Simulation summary

PBEsol run on WMo4N5 (P-6m2), neutral N vacancy (site 2 of 3), 40-atom cell, from the pure elements finished: defect formation enthalpy ΔH_f = 0.49 eV
r2SCAN run on tungsten tetraboride(10-10) slab (P6_3/mmc, no. 194), 7.6 Å thick film finished: average nearest-neighbor distance ⟨d_NN⟩ = 1.798 Å, slab thickness d between the centres of the outermost atoms = 5.793 Å, shortest interatomic distance d_min = 1.651 Å
MACE-MPA-0 (machine-learned potential) run on hexagonal Gd2O3 (P-3m1), (0001) surface, 11.7 Å film finished: E_surf = 0.79 J m-2
vdW-DF-C09 run on Nb3Se4 (P63/m), (0001) surface, 6.9 Å film finished: workfunction = 4.41 eV
vdW-DF3-opt1 run on ordered PbSe0.375Te0.25S0.375 (P2/m, no. 10) (remark: doubtful: it includes the strain energy of another functional's geometry) finished: alloy formation enthalpy from the P2/m parent compounds Pb8Se3Te5 and Pb8Se3S5 = 33.53 meV/atom
MACE-MPA-0 (machine-learned potential) run on Sn2TeSeO10 (C2, no. 5) finished: cell volume per atom = 15.9 Å3/atom
MS1 run on chalcopyrite CdSnP2 (I-42d), Re substituting for Sn, 1 in 10 finished: total magnetic moment per cell = 1 μB, largest single-site spin moment (m_max) = 0.525 μB
r2SCAN run on K3F2Br(100) slab (Immm, no. 71), 4.3 Å thick film finished: E_surf = 0.28 J m-2
r²SCAN+D3(BJ) run on Bi10Se3 (R-3m), Te substituting for Se (3-fold site), 1 in 12 finished: cell parameter a = 4.408 Å, c = 76.44 Å, ⟨d_NN⟩ (dopant site, 3-fold coordination) = 3.077 Å, relative change in volume per atom = 0.667 %
r2SCAN run on LaHfGe3 (P6_3/mmc, no. 194), neutral V_La defect, 30 atoms per supercell, pure elements as reference finished: defect formation enthalpy ΔH_f = 5.08 eV
PBEsol run on Sr4Mg5La (P4/mmm, no. 123) finished: cell volume per atom = 34.0 Å3/atom
r2SCAN run on Pd2NiAu(11-20) slab (R-3m, no. 166), 4.1 Å thick film finished: total magnetic moment per atom = 0.41 Bohr magnetons per atom